cluster of 5 Mg atoms on Rh(111), minimum-energy configuration found, non-reacted with the surface / r2SCAN+rVV10 (remark: this method missed its lab check; the program warned about an electronic state; the slab's magnetism may be an artefact) / Eb = [n E_adatom/slab − E_cluster/slab − (n − 1) E_slab]/n: -0.05 eV / energy to remove one atom from the cluster as an isolated adatom: -0.06 eV / E_f/atom, referenced to the bulk metal: -0.96 eV / Eb = (E_slab + n E_atom − E_cluster/slab)/n: 2.78 eV / fragmentation energy into adsorbed clusters of 3 and 2 atoms: -0.14 eV
CH4 adsorbed on Ru/Si-terminated CsCl-type RuSi(110) precovered with 8.2 CH3 per nm², 0.97 nm² cell / RPBE//rev-vdW-DF2 (remark: the same calculation in rev-vdW-DF2 missed its lab check on clean surfaces; the surface itself rearranges) / adsorption energy E_ads (negative = bound): 0.06 eV / adsorption energy penalty vs. the clean surface (positive = weaker binding): -0.02 eV
cluster of 5 Mn atoms on Pt(111), minimum-energy configuration found, non-reacted with the surface / r2SCAN+rVV10 (remark: this method missed its lab check; the program warned about an electronic state) / Eb = [n E_adatom/slab − E_cluster/slab − (n − 1) E_slab]/n: -0.10 eV / energy to remove one atom from the cluster as an isolated adatom: -0.10 eV / Eb = (E_slab + n E_atom − E_cluster/slab)/n: 4.17 eV / fragmentation energy into adsorbed clusters of 3 and 2 atoms: -0.13 eV
HfN (Fm-3m), vacancy-mediated migration of Sb, on the Hf sublattice, in a pair with one Hf vacancy / PBEsol on r2SCAN geometries (remark: not checked against measurements) / solute–vacancy binding enthalpy at 0 K (positive when the pair is bound): 0.08 eV